Compound	Symmetry	System	Functional	Result
CuAl	R-3m, rhombohedral	-	PBEsol	DOS within ~0.2 eV of E_F 0.326 states/eV per atom; Fermi-surface average of v_F 9.596 10⁵ m/s
TiHf3N4	Pm-3m, cubic	+3% biaxial strain in the (001) plane, other dimensions held	r2SCAN	DOS within ~0.2 eV of E_F 0.405 states/eV per atom; E(ε) − E(0) 39.10 meV/atom; mean in-plane stress (negative in compression) 17.82 GPa